Relaxed structures from a DFT study of an In vacancy near the interface of Al2O3 on In-terminated InP(001)

They can include metastable forms and reference structures, such as a clean host or a free molecule. Learned potentials proposed many of the starting structures, and made any amorphous part.

A periodic cell (Al116H4In111O196P96, charge -1), relaxed in HSE06:
523
Lattice="11.8136 11.8136 0 -11.8136 11.8136 0 0.3338 0.4991 31.6408" pbc="T T T"
O 7.573 10.611 0.022
In -11.414 11.94 0.041
In -5.382 5.613 0.065
In 0.39 11.933 0.052
In -5.387 17.43 0.061
In -2.817 3.042 0.234
In 2.71 3.244 0.229
In -0.238 6.214 0.191
In -2.838 14.858 0.231
In -0.244 18.021 0.195
In -5.836 11.88 0.341
In 2.686 15.062 0.251
In 5.995 11.873 0.379
In -2.991 9.142 0.654
In 8.836 9.138 0.685
In -8.921 9.143 0.963
In 2.89 9.142 0.98
P 4.48 4.675 1.571
P 4.48 16.487 1.575
P -1.513 4.63 1.744
P -4.438 13.532 1.696
P 7.392 13.539 1.709
P -1.525 16.438 1.748
P 1.484 1.664 1.807
P -4.507 7.426 1.754
P 1.38 7.414 1.845
P 7.306 7.422 1.761
P -1.308 10.696 1.757
P 10.524 10.699 1.762
P 1.472 13.473 1.829
P 1.386 19.228 1.836
P -7.294 10.658 2.028
P 4.515 10.658 2.049
In -0.002 3.157 3.208
In 3.063 6.058 3.217
In -0.035 9.095 3.249
In -2.887 12.055 3.185
In 8.943 12.056 3.189
In -5.939 15.028 3.16
In -0.015 14.971 3.224
In 5.88 15.035 3.168
In 3.065 17.879 3.22
In -2.978 6.079 3.263
In -5.854 8.975 3.306
In 5.961 8.97 3.316
In -2.982 17.887 3.272
In -0.021 20.907 3.251
In -8.884 12.118 3.38
In 2.925 12.122 3.404
P -1.471 1.724 4.737
P -4.448 4.618 4.743
P 1.534 4.605 4.683
P -1.474 7.57 4.719
P -4.351 10.535 4.683
P 7.474 10.534 4.679
P -1.489 13.531 4.745
P -4.457 16.42 4.741
P 1.532 16.427 4.688
P -1.468 19.385 4.716
P -7.389 7.581 4.768
P 4.42 7.571 4.768
P -10.321 10.53 4.763
P 1.478 10.523 4.771
P -7.32 13.559 4.754
P 4.499 13.569 4.766
In 0.01 0.227 6.197
In -2.937 3.175 6.217
In 2.98 3.174 6.225
In -5.88 6.121 6.228
In 0.054 6.101 6.157
In 5.923 6.104 6.224
In -8.839 9.086 6.241
In -2.918 9.07 6.206
In 2.96 9.065 6.238
In 8.91 9.075 6.205
In -5.849 12.008 6.17
In -0.009 12.032 6.205
In 5.985 12.015 6.165
In -2.959 14.978 6.226
In 2.987 15.009 6.236
In 0.061 17.931 6.167
P 4.476 10.56 7.649
P 1.503 1.69 7.688
P -1.426 4.647 7.671
P 4.448 4.641 7.711
P -4.406 7.615 7.697
P 1.495 7.564 7.693
P 7.41 7.605 7.672
P -1.465 10.547 7.702
P -7.336 10.563 7.685
P 10.374 10.556 7.692
P -4.411 13.481 7.704
P 1.502 13.502 7.673
P 7.436 13.486 7.691
P -1.439 16.465 7.657
P 4.456 16.484 7.72
P 1.501 19.413 7.694
In -2.896 6.135 9.142
In 5.932 9.088 9.139
In 3.002 12.032 9.133
In 0.03 14.988 9.144
In 5.966 14.99 9.142
In -2.902 17.953 9.132
In 0.035 3.17 9.177
In 2.966 6.093 9.186
In -5.878 9.092 9.192
In 0.018 9.056 9.152
In -8.827 12.032 9.164
In -2.943 12.012 9.194
In 8.93 12.041 9.188
In -5.885 14.973 9.17
In 2.997 17.981 9.191
In 0.04 20.906 9.172
P -4.367 4.658 10.615
P 4.457 7.594 10.619
P 1.514 10.544 10.59
P 7.406 10.563 10.613
P -1.429 13.494 10.633
P 4.483 13.517 10.598
P -4.384 16.474 10.611
P 1.497 16.487 10.616
P -1.437 19.416 10.632
P -1.394 1.685 10.69
P 1.503 4.632 10.695
P -7.348 7.633 10.697
P -1.433 7.587 10.655
P -4.422 10.561 10.702
P -7.365 13.515 10.656
P 1.504 22.39 10.659
In 3.014 15.019 12.04
In -2.879 3.211 12.108
In -5.818 6.137 12.122
In 5.97 6.158 12.083
In -2.923 9.049 12.136
In 2.952 9.054 12.072
In 8.878 9.084 12.07
In 0.057 11.999 12.103
In 5.976 12.08 12.092
In -2.883 15.015 12.073
In 0.043 17.953 12.123
In 0.099 0.233 12.23
In 2.94 3.1 12.17
In 0.027 6.121 12.173
In -5.921 12.055 12.172
In 2.977 20.953 12.167
P 4.463 10.541 13.463
P 1.551 13.542 13.488
P 4.489 16.456 13.547
P 4.458 4.663 13.565
P -4.338 7.554 13.645
P 1.499 7.635 13.638
P 7.461 7.591 13.597
P -1.436 10.534 13.57
P 10.293 10.56 13.573
P -4.344 13.539 13.584
P 7.451 13.574 13.569
P -1.423 16.456 13.6
P 1.491 19.444 13.614
P -1.424 4.634 13.666
P -7.411 10.631 13.675
P -10.211 13.462 13.782
In 3.03 12.049 14.908
In -5.577 15.292 14.877
In -5.759 9.208 15.001
In 5.991 9.186 14.958
In 0.089 14.951 15.031
In 3.047 17.958 15.008
In -0.157 20.805 15.039
In 2.988 6.125 15.058
In -0.071 9.039 15.142
In -2.883 12.007 15.091
In 8.912 12.116 15.08
In 5.95 15.01 15.07
In -2.881 17.917 15.109
In 0.038 3.151 15.168
In -2.873 6.084 15.204
In -8.757 11.957 15.489
P 4.58 7.622 16.427
P 1.391 10.77 16.379
P 4.658 13.273 16.438
P 4.552 19.449 16.437
P 7.278 10.764 16.482
P -4.586 10.855 16.475
P -1.316 13.467 16.517
P 1.631 16.417 16.453
P 1.175 22.401 16.456
P 1.615 4.636 16.578
P 10.395 13.459 16.673
P 7.38 16.428 16.663
P -4.338 16.459 16.7
P -1.393 19.255 16.682
P -1.373 7.494 16.777
In 2.927 9.139 17.457
In -8.726 14.589 17.549
In 2.757 20.772 17.527
In 8.806 9.125 17.591
In -3.097 9.205 17.588
In 3.079 14.726 17.668
P -7.237 12.475 17.833
In -5.573 6.5 17.989
In 6.269 6.503 17.956
In 8.806 14.811 18.144
In -2.636 14.968 18.089
In -11.513 12.201 18.243
In 0.301 12.32 18.183
In 0.314 17.713 18.198
In 0.467 6.159 18.386
O 1.467 7.954 18.372
O 1.332 19.498 18.422
In 6.032 12.173 18.471
H -1.573 16.39 18.502
O 7.267 8.134 18.64
O -4.615 8.173 18.617
O 1.457 2.041 18.754
O 1.494 13.916 18.79
O -7.469 15.158 19.139
O 7.755 13.218 19.151
O -3.414 13.55 19.202
O 4.444 15.135 19.172
H -2.232 4.056 19.27
O -9.387 9.964 19.328
O 2.643 10.145 19.314
O 8.575 10.243 19.408
O -7.798 12.361 19.412
O -3.257 10.23 19.457
O 3.372 6.048 19.663
O 3.502 17.85 19.688
Al 1.261 8.987 19.768
O 5.589 10.265 19.822
O 4.289 12.508 19.757
O 0.674 4.642 19.886
O 0.728 16.507 19.918
O -5.774 17.655 19.946
Al 1.072 20.451 19.871
Al 4.555 4.847 19.972
Al -4.82 9.34 19.97
Al 7.09 9.322 19.954
O -0.435 9.382 20.022
Al 4.655 16.631 20.018
O 6.144 17.609 19.993
O -0.578 21.13 20.022
O -6.445 9.953 20.076
O -0.285 11.824 20.088
Al 1.097 2.952 20.205
O 11.493 11.776 20.152
Al -8.02 10.638 20.26
Al 3.93 10.86 20.322
Al 1.122 14.808 20.254
Al -1.755 10.704 20.352
Al 10.039 10.684 20.369
O -0.082 7.016 20.664
Al -7.426 14.113 20.671
Al 4.362 14.054 20.757
O 0.018 18.951 20.806
Al -3.745 13.308 20.874
O -0.427 2.497 20.985
Al 7.941 13.235 20.966
O -5.537 14.005 20.986
O -0.406 14.346 21.006
Al 3.058 6.84 21.14
O 2.253 8.362 21.115
O 6.234 13.979 21.135
O 2.57 2.952 21.219
O 2.596 14.787 21.241
Al 3.169 18.642 21.162
O 2.29 20.115 21.166
Al 0.417 5.54 21.374
O -4.608 8.226 21.416
O 7.108 8.256 21.422
O -2.232 12.292 21.395
O 9.497 12.3 21.362
Al 0.501 17.42 21.399
Al -5.57 6.723 21.548
Al 6.162 6.72 21.525
Al -0.869 8.394 21.537
O -7.068 15.83 21.548
O 4.772 15.828 21.606
Al -0.949 20.24 21.61
O -2.23 9.643 21.719
O 9.47 9.673 21.746
O 8.507 14.889 21.686
O -3.268 14.961 21.729
Al 11.326 12.645 21.811
Al -0.448 12.657 21.802
O -8.766 10.679 21.958
O 3.151 10.683 21.995
Al -5.102 15.485 22.047
Al -1.579 3.282 22.109
O 2.087 5.67 22.115
O 4.513 6.943 22.142
O 7.274 11.936 22.138
O -4.461 11.988 22.053
O -7.518 12.918 22.1
Al -1.543 15.137 22.149
Al 6.685 15.49 22.126
O 2.166 17.484 22.139
O 4.594 18.748 22.19
O 4.254 13.001 22.349
O -0.914 4.914 22.379
O -0.863 16.779 22.369
O -10.618 12.753 22.524
O -4.896 17.26 22.51
Al 3.032 4.104 22.578
Al 2.138 9.294 22.634
O 1.224 12.763 22.551
Al 3.073 15.916 22.612
O 6.944 17.25 22.568
Al 2.114 21.088 22.648
O -1.972 7.424 22.662
Al -3.365 8.606 22.719
O 0.331 9.105 22.703
Al -5.844 12.87 22.658
O -2.044 19.244 22.673
O 0.293 20.944 22.71
Al 8.368 8.608 22.757
Al 5.935 12.893 22.796
Al -8.974 12.215 22.868
Al -2.86 11.512 22.999
Al 8.921 11.474 23.016
Al 2.828 12.171 23.006
O -0.964 11.535 23.304
O 10.808 11.505 23.273
O -0.877 2.313 23.424
O -0.849 14.17 23.457
O -5.366 14.47 23.468
Al -1.566 6.041 23.64
O 6.49 14.488 23.569
Al -1.549 17.869 23.639
O 1.568 3.753 23.755
O 4.119 4.803 23.826
O 2.855 8.136 23.797
O 1.598 15.575 23.779
O 2.872 19.943 23.816
Al 0.995 2.064 23.926
Al 3.767 6.598 23.944
O -3.325 10.005 23.918
O 4.149 16.609 23.875
O 8.453 9.986 23.961
Al -0.052 10.259 24.009
Al 1.004 13.891 23.967
Al 3.816 18.415 23.956
Al -0.054 22.089 24.034
O -4.235 7.709 24.076
O 7.524 7.694 24.091
O -3.031 12.943 24.136
Al -4.509 5.993 24.239
O 8.774 12.912 24.159
Al -4.484 17.776 24.183
O 1.78 10.374 24.253
O 1.752 22.155 24.288
O -9 13.14 24.413
O -2.848 16.982 24.418
O -2.858 5.184 24.456
O -5.718 12.244 24.47
O 2.753 13.108 24.539
O -0.105 6.38 24.593
O 6.094 12.254 24.567
O -0.095 18.211 24.599
Al -4.552 13.562 24.716
Al 7.283 13.547 24.798
Al 1.145 5.106 24.877
Al 1.167 16.935 24.892
O 5.184 6.818 24.968
O 5.243 18.636 24.976
Al -1.562 13.435 25.074
Al 10.253 13.421 25.071
Al -3.664 8.963 25.343
Al 2.385 9.014 25.261
Al 2.388 20.813 25.277
O 0.231 1.414 25.384
O 2.593 5.933 25.395
Al 8.128 8.942 25.379
O -0.829 9.564 25.426
O 0.221 13.277 25.429
Al -6.818 16.59 25.383
O -5.043 16.613 25.379
Al 5.014 16.554 25.422
O 6.784 16.614 25.437
O 2.614 17.755 25.423
O -0.844 21.379 25.441
O -5.49 9.592 25.656
O 6.31 9.584 25.684
O -2.374 7.578 25.795
O -2.39 19.382 25.788
Al -3.322 4.104 25.906
Al -0.448 7.782 25.891
Al -3.336 15.913 25.892
Al -0.447 19.602 25.905
O -1.643 3.289 25.957
Al -5.825 11.297 25.959
Al 5.987 11.282 26.033
Al -8.178 13.352 25.98
O -1.661 15.115 25.975
Al -6.425 8.177 26.124
Al 5.37 8.162 26.122
Al 3.63 13.338 26.06
O -7.287 14.946 26.091
O 4.539 14.922 26.14
O -4.078 14.294 26.203
O 7.765 14.297 26.265
O 1.247 8.335 26.387
O -8.091 8.813 26.394
O 3.712 8.824 26.38
O 1.247 20.14 26.407
O 0.991 4.312 26.465
O -2.12 12.258 26.475
O 9.699 12.253 26.492
O 0.993 16.136 26.479
O -7.308 11.943 26.648
O 4.504 11.924 26.726
Al -1.543 10.511 26.899
Al 10.265 10.505 26.919
Al 0.699 1.005 26.998
O -3.203 9.689 26.959
O 8.603 9.681 26.98
Al 0.7 12.828 27.024
Al 2.606 5.135 27.126
O 4.497 5.438 27.084
Al 2.614 16.949 27.15
O 4.508 17.242 27.106
Al -0.452 3.595 27.241
O -0.671 6.524 27.195
Al -2.427 6.592 27.248
O 0.23 11.203 27.248
O -9.478 13.354 27.233
Al -0.453 15.405 27.243
O -0.685 18.342 27.201
Al -2.442 18.406 27.248
O -5.225 7.535 27.349
O 6.58 7.526 27.343
O -4.971 12.077 27.345
O 2.332 13.349 27.307
O 0.232 23.01 27.253
O 6.851 12.081 27.394
O -3.162 16.827 27.433
O -3.121 5.001 27.455
Al -3.451 13.042 27.544
Al 8.379 13.036 27.579
Al 2.607 8.16 27.771
Al 2.613 19.965 27.785
Al -7.029 15.555 27.856
Al 4.792 15.552 27.898
O -0.344 2 28.048
O 1.982 6.478 28.12
O -0.356 13.816 28.066
O 1.98 18.288 28.142
Al 5.568 6.371 28.336
Al -3.983 8.761 28.335
Al 5.584 18.184 28.343
O 3.04 3.866 28.356
Al 7.817 8.756 28.355
O -0.922 9.364 28.395
Al -6.499 12.318 28.446
O 3.046 15.684 28.391
O -0.927 21.182 28.41
Al 0.334 6.12 28.548
O 4.225 7.713 28.546
Al 5.315 12.317 28.502
O -6.989 13.99 28.567
O 4.829 13.992 28.619
O -5.626 16.456 28.627
O 6.213 16.452 28.639
Al 0.325 17.933 28.55
O 4.231 19.517 28.561
O -2.864 7.38 28.71
O -3.171 14.446 28.709
O -2.873 19.189 28.716
O -0.157 4.437 28.818
Al 0.392 10.413 28.789
O 8.696 14.44 28.75
O -0.169 16.251 28.822
Al 0.395 22.227 28.795
O 2.002 9.592 28.855
Al -8.807 13.823 28.876
Al 3.009 13.829 28.938
Al -3.909 16.017 28.908
Al 7.933 16.012 28.924
O 2.002 21.398 28.861
O -5.37 9.718 28.998
O 6.43 9.718 29.008
O -2.773 12.034 29.008
O 9.053 12.026 29.028
O -8.173 12.011 29.233
O 3.644 12.021 29.301
Al -1.368 13.06 29.384
Al 10.451 13.078 29.383
Al -1.644 8.324 29.701
Al -6.546 8.604 29.675
Al 5.252 8.602 29.677
Al -1.651 20.134 29.709
O -0.21 7.092 29.823
Al -4.049 11.006 29.847
O -0.223 18.899 29.828
O -3.092 9.471 29.851
O 8.709 9.461 29.863
Al -8.781 10.58 29.939
Al 7.775 11.004 29.872
O -0.154 11.746 29.883
O -5.477 12.167 29.932
O -0.147 23.568 29.88
O -5.731 7.057 30.024
O 6.067 7.055 30.02
Al 3.019 10.574 29.958
O 6.35 12.164 29.971
O 1.707 2.177 30.107
O 1.683 13.989 30.142
Al 0.507 3.474 30.171
Al 0.48 15.286 30.18
O -3.704 4.752 30.649
O -3.72 16.565 30.637
O -0.967 2.483 30.735
O -7.615 9.483 30.707
O 4.182 9.468 30.719
O -0.998 14.293 30.73
H -7.561 14.8 30.864
H 4.215 14.801 30.872
O 1.24 4.706 31.212
O 1.214 16.517 31.224
O -9.721 10.902 31.38
O 2.071 10.883 31.396
O -1.35 8.317 31.481
O -1.35 20.129 31.488
O -3.923 11.116 31.637
